Ni9SnSb2 (P4/mmm); r2SCAN; V_zz at the Sn nucleus: -0.31 ×10²¹ V/m²; quadrupole asymmetry parameter for tin: 0.00; V_zz at the Sb nucleus: 0.40 ×10²¹ V/m²; quadrupole asymmetry parameter for antimony: 0.00; magnitude of C_Q(Sb): 5.20 MHz; highest NQR transition frequency for Sb: 1.56 MHz
Rb2SnTeSe2 (P-1, No. 2); r2SCAN+rVV10; V_zz at the Sn nucleus: -12.4 ×10²¹ V/m²; quadrupole asymmetry parameter for tin: 0.82; V_zz at the Te nucleus: 63.8 ×10²¹ V/m²; quadrupole asymmetry parameter for tellurium: 0.02
Hf2ZrGe (Cmcm); r2SCAN; V_zz at the Hf nucleus: -3.64 ×10²¹ V/m²; quadrupole asymmetry parameter for hafnium: 0.89; magnitude of C_Q(Hf): 297 MHz; highest NQR transition frequency for Hf: 58.2 MHz; V_zz at the Zr nucleus: -7.46 ×10²¹ V/m²; quadrupole asymmetry parameter for zirconium: 0.08
SrCu(SO4)2 (P-1, No. 2); r2SCAN+U; V_zz at the Sr nucleus: 2.99 ×10²¹ V/m²; quadrupole asymmetry parameter for strontium: 0.82; magnitude of C_Q(Sr): 22.0 MHz; highest NQR transition frequency for Sr: 3.46 MHz; V_zz at the Cu nucleus: -23.8 ×10²¹ V/m²; quadrupole asymmetry parameter for copper: 0.15
Cr2TiO4 (I41/amd, No. 141); r2SCAN+U; V_zz at the Cr nucleus: 2.89 ×10²¹ V/m²; quadrupole asymmetry parameter for chromium: 0.17; magnitude of C_Q(Cr): 10.5 MHz; highest NQR transition frequency for Cr: 5.27 MHz; V_zz at the Ti nucleus: -0.74 ×10²¹ V/m²; quadrupole asymmetry parameter for titanium: 0.43
Ba2AgZrTe5 (Cmc21, No. 36); r2SCAN+rVV10; V_zz at the Ag nucleus: -1.68 ×10²¹ V/m²; quadrupole asymmetry parameter for silver: 0.53; V_zz at the Zr nucleus: -5.03 ×10²¹ V/m²; quadrupole asymmetry parameter for zirconium: 0.13; magnitude of C_Q(Zr): 21.4 MHz; highest NQR transition frequency for Zr: 6.40 MHz
SrCaSi2 (Amm2, No. 38); r2SCAN; V_zz at the Sr nucleus: -1.06 ×10²¹ V/m²; quadrupole asymmetry parameter for strontium: 0.45; magnitude of C_Q(Sr): 7.80 MHz; highest NQR transition frequency for Sr: 1.28 MHz; V_zz at the Ca nucleus: -1.02 ×10²¹ V/m²; quadrupole asymmetry parameter for calcium: 0.65
Y2Sc (I4/mmm, No. 139); r2SCAN; V_zz at the Y nucleus: 1.45 ×10²¹ V/m²; quadrupole asymmetry parameter for yttrium: 0.00; V_zz at the Sc nucleus: 0.42 ×10²¹ V/m²; quadrupole asymmetry parameter for scandium: 0.00; magnitude of C_Q(Sc): 2.21 MHz; highest NQR transition frequency for Sc: 0.474 MHz
SrIrO3 (C2/c, No. 15); r2SCAN; V_zz at the Sr nucleus: 4.56 ×10²¹ V/m²; quadrupole asymmetry parameter for strontium: 0.45; magnitude of C_Q(Sr): 33.6 MHz; highest NQR transition frequency for Sr: 5.51 MHz
CrFeNi (I4mm, No. 107); r2SCAN; V_zz at the Cr nucleus: -3.09 ×10²¹ V/m²; quadrupole asymmetry parameter for chromium: 0.00; magnitude of C_Q(Cr): 11.2 MHz; highest NQR transition frequency for Cr: 5.61 MHz; V_zz at the Fe nucleus: -2.35 ×10²¹ V/m²; quadrupole asymmetry parameter for iron: 0.00
La3PS2 (P-3m1, No. 164); r2SCAN+rVV10; V_zz at the P nucleus: 0.51 ×10²¹ V/m²; quadrupole asymmetry parameter for phosphorus: 0.00; V_zz at the S nucleus: -0.34 ×10²¹ V/m²; quadrupole asymmetry parameter for sulfur: 0.00; magnitude of C_Q(S): 0.572 MHz; highest NQR transition frequency for S: 0.286 MHz
Ni2CrV3(PO4)6 (P1, No. 1); r2SCAN+U; V_zz at the Cr nucleus: 0.56 ×10²¹ V/m²; quadrupole asymmetry parameter for chromium: 0.39; magnitude of C_Q(Cr): 2.05 MHz; highest NQR transition frequency for Cr: 1.05 MHz
Li2CeP2 (P-3m1, No. 164); r2SCAN; V_zz at the P nucleus: 0.91 ×10²¹ V/m²; quadrupole asymmetry parameter for phosphorus: 0.00
Ag5In2Sn (I4/mmm); r2SCAN; V_zz at the In nucleus: 4.49 ×10²¹ V/m²; quadrupole asymmetry parameter for indium: 0.71; magnitude of C_Q(In): 83.7 MHz; highest NQR transition frequency for In: 13.4 MHz; V_zz at the Sn nucleus: -7.85 ×10²¹ V/m²; quadrupole asymmetry parameter for tin: 0.00
NaSr2AcTe4 (P2/m, No. 10); r2SCAN+rVV10; V_zz at the Na nucleus: 0.074 ×10²¹ V/m²; quadrupole asymmetry parameter for sodium: 0.20; magnitude of C_Q(Na): 0.187 MHz; highest NQR transition frequency for Na: 0.094 MHz; V_zz at the Ac nucleus: -9.42 ×10²¹ V/m²; quadrupole asymmetry parameter for actinium: 0.13
BaMgGaAl2 (Imm2); r2SCAN; V_zz at the Ba nucleus: 5.30 ×10²¹ V/m²; quadrupole asymmetry parameter for barium: 0.06; magnitude of C_Q(Ba): 30.2 MHz; highest NQR transition frequency for Ba: 15.1 MHz; V_zz at the Mg nucleus: -1.16 ×10²¹ V/m²; quadrupole asymmetry parameter for magnesium: 0.22
BiSiTe3 (R-3, No. 148); r2SCAN+rVV10; V_zz at the Te nucleus: 31.1 ×10²¹ V/m²; quadrupole asymmetry parameter for tellurium: 0.24
Cu2CdSnTe3S (Cm, No. 8); r2SCAN+rVV10; V_zz at the Sn nucleus: 3.73 ×10²¹ V/m²; quadrupole asymmetry parameter for tin: 0.02; V_zz at the S nucleus: 8.92 ×10²¹ V/m²; quadrupole asymmetry parameter for sulfur: 0.19; magnitude of C_Q(S): 15.0 MHz; highest NQR transition frequency for S: 7.53 MHz
Nb2V3Ni (R-3m, No. 166); r2SCAN; V_zz at the Nb nucleus: -2.69 ×10²¹ V/m²; quadrupole asymmetry parameter for niobium: 0.00; magnitude of C_Q(Nb): 20.8 MHz; highest NQR transition frequency for Nb: 3.47 MHz; V_zz at the V nucleus: -2.96 ×10²¹ V/m²; quadrupole asymmetry parameter for vanadium: 0.49
RbTl2PaTe4 (P2/m, No. 10); r2SCAN+rVV10; V_zz at the Rb nucleus: -3.04 ×10²¹ V/m²; quadrupole asymmetry parameter for rubidium: 0.36; magnitude of C_Q(Rb): 9.81 MHz; highest NQR transition frequency for Rb: 5.01 MHz
CaLa5Ga3 (P63/mcm); r2SCAN; V_zz at the Ca nucleus: -0.05 ×10²¹ V/m²; quadrupole asymmetry parameter for calcium: 0.00; magnitude of C_Q(Ca): 0.046 MHz; highest NQR transition frequency for Ca: 0.010 MHz; V_zz at the Ga nucleus: 0.98 ×10²¹ V/m²; quadrupole asymmetry parameter for gallium: 0.99
Ti2Cu (Cmcm, No. 63); r2SCAN; V_zz at the Cu nucleus: 1.01 ×10²¹ V/m²; quadrupole asymmetry parameter for copper: 0.83; magnitude of C_Q(Cu): 5.37 MHz; highest NQR transition frequency for Cu: 2.98 MHz
Ba2Ni2Sb2N (C2/m, No. 12); r2SCAN; V_zz at the Ba nucleus: 4.60 ×10²¹ V/m²; quadrupole asymmetry parameter for barium: 0.85; magnitude of C_Q(Ba): 26.3 MHz; highest NQR transition frequency for Ba: 14.6 MHz; V_zz at the Ni nucleus: 1.72 ×10²¹ V/m²; quadrupole asymmetry parameter for nickel: 0.30
C10H7BF2N2O2 (P-1); r2SCAN+rVV10; V_zz at the B nucleus: -0.125 ×10²¹ V/m²; quadrupole asymmetry parameter for boron: 0.96; magnitude of C_Q(B): 0.122 MHz; highest NQR transition frequency for B: 0.070 MHz
KBS2O8 (P4/ncc, No. 130); r2SCAN; V_zz at the K nucleus: -0.25 ×10²¹ V/m²; quadrupole asymmetry parameter for potassium: 0.00; magnitude of C_Q(K): 0.358 MHz; highest NQR transition frequency for K: 0.179 MHz; V_zz at the B nucleus: -0.151 ×10²¹ V/m²; quadrupole asymmetry parameter for boron: 0.00
Tl2ZrI4Cl2 (C2/m, No. 12); r2SCAN+rVV10; V_zz at the Tl nucleus: 2.72 ×10²¹ V/m²; quadrupole asymmetry parameter for thallium: 0.67; V_zz at the Zr nucleus: -10.5 ×10²¹ V/m²; quadrupole asymmetry parameter for zirconium: 0.03; magnitude of C_Q(Zr): 44.7 MHz; highest NQR transition frequency for Zr: 13.4 MHz
LaPtAuSn2 (P21/m, No. 11); r2SCAN; V_zz at the La nucleus: 4.03 ×10²¹ V/m²; quadrupole asymmetry parameter for lanthanum: 0.04; magnitude of C_Q(La): 20.1 MHz; highest NQR transition frequency for La: 4.30 MHz
Ni3Zn2Sb (P-3m1, No. 164); r2SCAN; V_zz at the Zn nucleus: 0.80 ×10²¹ V/m²; quadrupole asymmetry parameter for zinc: 0.00; magnitude of C_Q(Zn): 2.37 MHz; highest NQR transition frequency for Zn: 0.712 MHz; V_zz at the Sb nucleus: 2.93 ×10²¹ V/m²; quadrupole asymmetry parameter for antimony: 0.00
Cs2PtH4 (P42/mnm, No. 136); r2SCAN; V_zz at the Cs nucleus: 3.56 ×10²¹ V/m²; quadrupole asymmetry parameter for cesium: 0.00; magnitude of C_Q(Cs): 0.296 MHz; highest NQR transition frequency for Cs: 0.063 MHz
MgPSe2S (C2/m); r2SCAN+rVV10; V_zz at the Mg nucleus: -0.21 ×10²¹ V/m²; quadrupole asymmetry parameter for magnesium: 0.14; magnitude of C_Q(Mg): 1.03 MHz; highest NQR transition frequency for Mg: 0.309 MHz; V_zz at the P nucleus: 0.31 ×10²¹ V/m²; quadrupole asymmetry parameter for phosphorus: 0.88
Y2TeS2 (Immm, No. 71); r2SCAN+rVV10; V_zz at the Y nucleus: 2.00 ×10²¹ V/m²; quadrupole asymmetry parameter for yttrium: 0.33; V_zz at the Te nucleus: -6.69 ×10²¹ V/m²; quadrupole asymmetry parameter for tellurium: 0.53; V_zz at the S nucleus: 0.25 ×10²¹ V/m²; quadrupole asymmetry parameter for sulfur: 0.56
Cu2MnSnSe3S (Cm, No. 8); r2SCAN; V_zz at the Cu nucleus: -1.46 ×10²¹ V/m²; quadrupole asymmetry parameter for copper: 0.43; magnitude of C_Q(Cu): 7.77 MHz; highest NQR transition frequency for Cu: 4.00 MHz; V_zz at the Mn nucleus: -1.52 ×10²¹ V/m²; quadrupole asymmetry parameter for manganese: 0.25